PBEsol ΔSCF on r2SCAN+rVV10 geometries run on a-SiO₂ (4.1 Si-CH₃/nm²), C atom (in C4F5; bonded to 2 F and C, and to C of the surface) of reacted hexafluorobutadiene (split into C5H3F5 (with CH3 from the slab, with no bond to the surface) and F (on Si)), surface coverage 0.69 nm⁻² (remark: not checked against measurements; one small patch, and a learned potential made the glass; other products may be lower) finished: C 1s binding energy minus that of C bonded to 2 F and C in gaseous C₄F₆ = -0.41 eV